First-principles data

According to DFT (LDA), Mg2Zn4S3Te3 [P3m1] (remark: doubtful: it includes the strain energy of another functional's geometry) has a formation energy of -0.73 eV/atom.
According to DFT-r2SCAN, LaFeS3 [Pm-3m] (remark: doubtful: it includes the strain energy of another functional's geometry) has a formation energy of -1.25 eV/atom.